With r²SCAN+U, we obtain for VO [Pmmn, #59] a total magnetic moment per atom of 0.00 Bohr magnetons per atom.